Within r2SCAN+rVV10, Hf2Ti7MnNb2N12 (I4mm) (middle pair) is found to have an electronic density of states near the Fermi level (within about 0.4 eV) of 0.391 states/eV per atom, a spin polarisation near the Fermi level of -1.30 %, a net spin magnetization integrated over the cell of 8.223 μ_B and a max. atomic spin moment m_s of 3.798 μ_B.

Nb4GaC2P (P-6m2) was studied in PET-OMAD-S (machine-learned potential), where its ΔE_f equals -0.74 eV/atom.

A substitutional Y impurity at the Sc site (Y_Sc) in ScInGaN3 (Cc) (1 in 6) was studied in vdW-DF3-opt1, where its calculated maximum gap around the Fermi energy equals 1.958 eV and its calculated ε(lowest unoccupied) − ε(highest occupied) equals 1.958 eV.

The (101) surface of Ti4FeRh (P4/mmm) (8.6 Å film) was studied in BEEF-vdW, where its electronic density of states near the Fermi level (within about 0.2 eV) equals 0.893 states/eV per atom.